| Compound | Space group | Case | Method | Remark | Result |
|---|---|---|---|---|---|
| wollastonite (calcium metasilicate) | P-1, triclinic | - | r²SCAN | without LO-TO splitting | highest Γ-point phonon frequency 1070 cm⁻¹ |
| PtP2S6 | C2 | - | r²SCAN and r²SCAN+rVV10 | - | total (electronic + ionic) dielectric constant 9.4 |
| SrCuP2O7 | P21/c | at 600 K | r²SCAN | - | lattice heat conductivity 1.5 W/mK; lattice thermal conductivity κ_pure of isotopically pure material 1.5 W/mK; κ_lat (grain size 100 nm) 1.4 W/mK; lattice thermal diffusivity 0.51 mm²/s; ρc_v 2.89 MJ/(m³ K); heat-capacity-weighted mean anharmonic linewidth relative to frequency (%) 4.4 |
| rhombohedral Sr3InCrO6 | R-3c, rhombohedral | 300 K | r²SCAN+U | - | ω at 50% κ_ph accumulation (100 nm grains) 84 cm⁻¹; ω at 90% κ_ph accumulation (100 nm grains) 204 cm⁻¹ |